Simulation summary

SrCaAg(001) (C2/m, No. 12), 21.7 Å thick film / MS-PBEl / electron work function: 2.69 eV
MgPd3Au3(10-10) (P63/m, No. 176), 12.8 Å thick film / r²SCAN+D3(BJ)-ATM / electron work function: 4.73 eV
YAg8(101) (I4/mmm, No. 139), 7.6 Å thick film / DFT-PBEsol / electron work function: 4.10 eV
TaW2S3Se3 (Cm, No. 8), 2D sheet, number of layers: 3 / DFT (LDA) (remark: doubtful) / electron work function: 5.48 eV
Mn2Ir, (010) film, about 7 Å thick, with Pt for the outermost Ir / DFT-PBEsol (remark: doubtful) / electron work function: 4.54 eV
Sr2AgZn(110) (P4/mmm, No. 123), 10.9 Å thick film / DFT-HSE06 / electron work function: 2.72 eV
Nb4V2Mo3(11-20) (P-3m1, No. 164), 4.5 Å thick film / vdW-DF-cx / electron work function: 4.12 eV
Pt5Cu2Ga(100) (Pbam, No. 55), 5.4 Å thick film / BEEF-vdW / electron work function: 5.26 eV
LaPtAuAl2(100) (P4/nmm, No. 129), 6.6 Å thick film / DFT-HSE06 / electron work function: 3.77 eV
Mg4CuGa(001) (C2/c, No. 15), 4.8 Å thick film / SG4 / electron work function: 3.47 eV
fluorite-type PtSn2(110), 4.6 Å thick film / DFT (LDA) / electron work function: 4.65 eV
Sr2Pd(100) (I4/mcm, No. 140), 3.7 Å thick film / DFT-r2SCAN / electron work function: 2.40 eV